First-principles data

1. CaCuZnMnSe4 (P3m1): DFT (r2SCAN) heat of formation -1.03 eV per atom
2. trigonal Y3SnAs2 (No. 164): DFT (r2SCAN) heat of formation -1.44 eV per atom
3. triclinic ZnSi2Bi2 (No. 1): r2SCAN+rVV10 heat of formation 0.08 eV per atom
4. orthorhombic scandium monosilicide (No. 63): DFT (r2SCAN) heat of formation -0.76 eV per atom